DFT results

With HSE06 on r2SCAN geometries, we obtain for a Zn atom (neighbours O at 1.95, 1.96 and 1.97 Å; nearest metal Zn at 2.79 Å; 2.14 Å from the defect) at an O vacancy holding one H (charge 0; as H on metal; the missing O was bonded to 1 In and 2 Zn; nearest metals Zn at 1.8 Å, In at 1.9 Å, Zn at 2.1 Å, Zn at 2.5 Å and Zn at 3.2 Å) in a-InGaZnO4 at a low density of 5.24 g/cm³ (remark: not checked against measurements; a learned potential made the glass; the isotropic part lacks core polarization; this form is never the stable one in HSE06) an isotropic HFCC of ⁶⁷Zn of 34.8 MHz, a ⁶⁷Zn hyperfine principal value (smallest in magnitude) of 29.2 MHz, a principal ⁶⁷Zn hyperfine coupling constant of intermediate magnitude of 31.6 MHz and a ⁶⁷Zn hyperfine coupling A_zz (largest-magnitude principal value) of 43.5 MHz.